DFT results

Formula; Symmetry; Method; Result
Pb2OF2; P42/nmc, No. 137; SevenNet-0 (machine-learned potential); formation energy -1.88 eV per atom
Ir2SrB2; Fddd, No. 70; optB88-vdW; DOS within ~0.4 eV of E_F 0.191 states/eV per atom